Pb(111)–ZrO2(210) (polar orthorhombic hafnia type) interface
functional: r2SCAN+rVV10 with HSE06 band edges
barrier height ΦBn: 1.84 eV

Nb3Al/HfSiO4 interface
functional: DFT (r2SCAN)
remark: a learned potential made the glass; this method failed a lab check: effective work function on HfO₂
eWF: 3.984 eV

Au2Bi on AlGaN2(0001)
functional: r2SCAN with HSE06 band edges
remark: this method failed its lab check
barrier height ΦBn: 1.55 eV
barrier height ΦBp: 2.64 eV

FeAs2(101)/ZnGa2O4(100) interface
functional: r2SCAN+rVV10 with HSE06 band edges
valence band step from ZnGa2O4 to FeAs2: 3.82 eV
conduction band step from ZnGa2O4 to FeAs2: 0.73 eV